Simulation summary

When P4 Si1 Sn1 Zn2 in I-4, tetragonal (T/K = 600) is calculated with r2SCAN, the lattice contribution to the thermal conductivity parallel to a is 13 W/mK, the κL along b is 13 W/mK and the lattice thermal conductivity κl in the c direction is 12 W/mK.
We ran r2SCAN+U on the magnesium tantalum vanadium oxide MgTaV2O6 in P1, triclinic and found that its mean Mg on-site force constant is 159 N/m, its mean Ta on-site force constant is 444 N/m, its mean V on-site force constant is 268 N/m and its mean O on-site force constant is 212 N/m.